The reaction [C4H12NSi]* + Ru(chd)(CO)3 → [C4H12NSi]Ru(chd)(CO)2* + CO (Ru(chd)(CO)3 = tricarbonyl(1,3-cyclohexadiene)ruthenium) at a full inhibitor layer of bis(dimethylamino)dimethylsilane (bound by SiMe2(NMe2)2 + H* → SiC4H12N* + C2H7N; 0.7 per nm²) on methylated amorphous SiO2 (a model of SiOCH), with 2.8 Si-CH3 and 1.4 OH per nm² (1.45 nm² cell, gas at 10 Pa) was studied in transition-state theory on HSE06-D3(BJ)//r2SCAN+rVV10 (remark: not checked against measurements; an unconfirmed saddle; one patch of a glass that a learned potential made; the slab may have a lower form; with estimated vibrations), where its Arrhenius activation energy of the reaction from the adsorbed state at 250 °C equals 1.94 eV, its log10(k/s⁻¹) from the adsorbed state at 250 °C equals -6.0, its log10(k_rev/s⁻¹) at 250 °C equals 6.2 and its decadic logarithm of the reaction probability per incident molecule at 250 °C equals -18.4.
Within transition-state theory on rev-vdW-DF2//r2SCAN+rVV10, the reaction Mo(CO)6 → Mo(CO)5* + CO* at a full inhibitor layer of iodoethane (bound by EtI → C2H4* + I* + ½ H2; 2.7 per nm²) on bare (110) face of tungsten (1.48 nm² cell, gas at 10 Pa) (remark: not checked against measurements; from a constrained structure, not a true saddle; the inhibitors move aside, over an unknown barrier; the top may be a constrained point on the way into the layer; with estimated vibrations) is found to have an Arrhenius activation energy of the reaction from the adsorbed state at 250 °C of 0.60 eV, a log10(k/s⁻¹) from the adsorbed state at 250 °C of 4.2, a log10(k_rev/s⁻¹) at 250 °C of 0.3 and a base-10 logarithm of the per-site forward rate in s⁻¹ at 250 °C, assuming no reverse reaction of -5.6.
Within transition-state theory on r2SCAN+rVV10, the reaction Ru(EtCp)(dmpd) → C14H19Ru* + H* (by C-H scission; Ru(EtCp)(dmpd) = (2,4-dimethylpentadienyl)(ethylcyclopentadienyl)ruthenium) on bare (0001) face of ruthenium (1.01 nm² cell, gas at 10 Pa) (remark: this method missed its lab check on sticking probabilities; a lower path may exist; crowded by its periodic images; the adsorbed molecule has a nearly broken bond) is found to have an Arrhenius activation energy of the reaction from the adsorbed state at 250 °C of 1.62 eV, a log10 of the pre-exponential factor for the reaction from the adsorbed state in s⁻¹ at 250 °C of 14.6 and a log10(k/s⁻¹) from the adsorbed state at 250 °C of -1.0.
The reaction N-H* + WF6 → N-WF5* + HF at a full inhibitor layer of acetic acid (bound by AcOH + NH2* → C2H3O2* + NH3; 4.3 per nm²) on a-Si3N4 with 4.3 NH2/nm² and 4.3 NH/nm² (1.16 nm² cell, gas at 10 Pa) was studied in transition-state theory on rev-vdW-DF2//r2SCAN+rVV10 (remark: not checked against measurements; its edge-sharing tetrahedra may be unusually reactive; one patch of a glass that a learned potential made; the slab has a lower form; with estimated vibrations), where its Arrhenius activation energy of the reaction from the adsorbed state at 400 °C equals 1.19 eV, its log10(k/s⁻¹) from the adsorbed state at 400 °C equals 2.5, its log10(k_rev/s⁻¹) at 400 °C equals 2.7, its Arrhenius activation energy for product desorption into the gas phase at 400 °C equals 0.35 eV, its log10 k in s⁻¹ for the product desorption step at 400 °C equals 12.7 and its decadic logarithm of the reaction probability per incident molecule at 400 °C equals -11.3.
Within transition-state theory on HSE06-D3(BJ)//r2SCAN+rVV10, the reaction O-H* + Hf(OtBu)4 → O-Hf(OtBu)3* + tBuOH (Hf(OtBu)4 = tetrakis(tert-butoxo)hafnium) at a full inhibitor layer of acetic acid (bound by AcOH + OH* → C2H3O2* + H2O; 6.7 per nm²), less one molecule per cell, on amorphous HfO2 surface bearing 6.7 OH groups per nm² (1.19 nm² cell, gas at 10 Pa) (remark: not checked against measurements; a higher saddle may lie on the way; a surface atom is drawn up, over an unknown barrier; an unconfirmed saddle; crowded by its periodic images; one patch of a glass that a learned potential made; with estimated vibrations) is found to have an Arrhenius activation energy of the reaction from the adsorbed state at 250 °C of 1.48 eV and a log10(k/s⁻¹) from the adsorbed state at 250 °C of -1.1.
The reaction RuO4 → RuO3* + O* at a full inhibitor layer of pyridine (bound by pyridine → C5H4N* + ½ H2; 4.5 per nm²), less one molecule per cell, on bare TiN(100) (1.78 nm² cell, gas at 10 Pa) was studied in transition-state theory on r2SCAN+rVV10 (remark: not checked against measurements; its electronic state is in doubt; with estimated vibrations), where its Arrhenius activation energy of the reaction from the adsorbed state at 250 °C equals 0.38 eV, its log10 of the pre-exponential factor for the reaction from the adsorbed state in s⁻¹ at 250 °C equals 13.2, its log10(k/s⁻¹) from the adsorbed state at 250 °C equals 9.5, its log10(k_rev/s⁻¹) at 250 °C equals 9.5 and its base-10 logarithm of the per-site forward rate in s⁻¹ at 250 °C, assuming no reverse reaction equals 4.3.
The reaction O-H* + MoO2Cl2 → O-MoO2Cl* + HCl at a full inhibitor layer of (diethylamino)trimethylsilane (bound by SiMe3(NEt2) + H* → SiC3H9* + C4H11N; 2.7 per nm²), less one molecule per cell, on amorphous Al2O3 with 7.2 OH per nm² (1.11 nm² cell, gas at 10 Pa) was studied in transition-state theory on ωB97M-V//r2SCAN+rVV10 (remark: not checked against measurements; one patch of a glass that a learned potential made; the slab has a lower form; with estimated vibrations), where its Arrhenius activation energy of the reaction from the adsorbed state at 400 °C equals 1.30 eV, its log10(k/s⁻¹) from the adsorbed state at 400 °C equals 3.5, its log10(k_rev/s⁻¹) at 400 °C equals 7.5, its Arrhenius activation energy for product desorption into the gas phase at 400 °C equals 0.34 eV, its log10 k in s⁻¹ for the product desorption step at 400 °C equals 13.0 and its decadic logarithm of the reaction probability per incident molecule at 400 °C equals -5.0.
The reaction Hf(NO3)4 → HfN4O12* (with its ring open) at a full inhibitor layer of butanethiol (bound by BuSH → C4H9S* + ½ H2; 6.1 per nm²) on bare (111) face of copper (1.48 nm² cell, gas at 10 Pa) was studied in transition-state theory on rev-vdW-DF2//r2SCAN+rVV10 (remark: not checked against measurements; a higher saddle may lie on the way; a surface atom is drawn up, over an unknown barrier; an unconfirmed saddle; with estimated vibrations), where its Arrhenius activation energy of the reaction from the adsorbed state at 250 °C equals 2.71 eV, its log10(k/s⁻¹) from the adsorbed state at 250 °C equals -13.1 and its decadic logarithm of the reaction probability per incident molecule at 250 °C equals -25.4.